Calculated properties

Formula; Space group; Case; Functional; Mean distance from Hf to its 7 nearest neighbours [Å]
ordered Hf0.5Ti0.5Si; Pmc21; superlattice with 3/3 periodicity; r2SCAN; 2.712